Computed values

DFT (r2SCAN) run on amorphous InGaZnO4 generated with a cooling rate of 3 K/ps, O atom (neighbours Ga at 1.81 Å (which has 4 O), Zn at 1.88 Å (4 O), In at 2.10 Å (5 O); 3.72 Å from the defect) at an O vacancy holding one H (charge -1; as H on metal; the missing O was bonded to 2 In and 1 Zn; nearest metals Zn at 1.4 Å, Ga at 1.5 Å, In at 2.4 Å, Zn at 2.9 Å and Zn at 3.5 Å) (remark: such values missed their lab check; a learned potential made the glass; metals trap two of the electrons, and in HSE06 such forms are almost never as stable as charge +1) finished: ¹⁷O quadrupole coupling constant (C_Q) = 5.51 MHz, electric-field-gradient (EFG) asymmetry η = 0.39